{"formula": "Mg2V2O7", "sg": "C2/m", "case": "-1% biaxial strain in the (100) plane", "xc": "r²SCAN", "longest Mg bond length in the first coordination shell [Å]": 2.192, "strain perpendicular to the (100) plane [%]": 1.190}
{"formula": "Mg2CdSe2Te", "sg": "No. 36", "xc": "r²SCAN", "longest Mg bond length in the first coordination shell [Å]": 2.791}
{"formula": "Mg4ZnO5", "sg": "No. 71", "case": "at 2 GPa", "xc": "r²SCAN", "longest Mg bond length in the first coordination shell [Å]": 2.099, "volume change [%]": -1.112}
{"formula": "Mg3ZnO4", "sg": "No. 65", "xc": "r²SCAN", "longest Mg bond length in the first coordination shell [Å]": 2.109}
{"formula": "Mg3Hf4Zr2", "sg": "No. 2", "case": "at 3 GPa", "xc": "r²SCAN", "longest Mg bond length in the first coordination shell [Å]": 3.196, "volume change [%]": -3.508}
{"formula": "Co2RhNi3Mg6", "sg": "No. 71", "case": "-2% biaxial strain in the (001) plane", "xc": "r²SCAN", "longest Mg bond length in the first coordination shell [Å]": 2.637, "strain perpendicular to the (001) plane [%]": 1.111}
{"formula": "Ca2MgPAs", "sg": "No. 36", "case": "+0.8% biaxial strain in the (010) plane", "xc": "r²SCAN", "longest Mg bond length in the first coordination shell [Å]": 2.745, "strain perpendicular to the (010) plane [%]": -0.553}
{"formula": "Mg3CdSSeTe2", "sg": "No. 8", "case": "at 3 GPa", "xc": "r²SCAN", "longest Mg bond length in the first coordination shell [Å]": 2.714, "volume change [%]": -5.724}